Computed values

formula, symmetry, functional, formation energy [eV/atom]
MgHf23N12, Pmm2, DFT-r2SCAN, -1.29
Fe4Pt, I4/m, DFT-r2SCAN, -0.17
wurtzite-stannite Cu2CdSnS4, -, DFT-r2SCAN, -0.53
LiAgGa2S4, "I-4, No. 82", DFT-HSE06, -0.90
Cu2BeGeSe4, "I-42m, No. 121", r2SCAN+rVV10, -0.42
AlB2-type ThNi2, -, DFT-r2SCAN, -0.36
Mg2CdZnS4, "Pmn21, No. 31", r2SCAN+rVV10, -1.26
Li3Sc5Te8, "R-3m, No. 166", DFT-r2SCAN, -1.37